Calculated properties

compound  space group  case  theory  result
La$_{2}$Cu  No. 12  compare: structure  BEEF-vdW  BEEF-vdW formation energy -0.102 eV/atom; standard deviation σ$_{BEEF}$ of the formation energy E$_{f}$ 0.052 eV/atom; standard deviation σ of ΔE vs. the lower-energy crystal structure in the trial report 18 meV/atom; percentage of ensemble members favoring it over the trial's reported lower-energy structure 7 %
Ag2AlBS4  I-4  -  PBEsol  theoretical minimum direct band gap 2.16 eV